Simulation summary

BaPd₂PSb (Fmmm) | r2SCAN | density of states within about 0.4 eV of the Fermi level 0.406 states/eV per atom
skutterudite PrRu₄As₁₂ | r2SCAN (remark: doubtful: the cell isn't fully relaxed) | density of states within about 0.4 eV of the Fermi level 0.544 states/eV per atom | spin polarisation near the Fermi level 49.11 % | largest spin moment on one atom 2.240 μB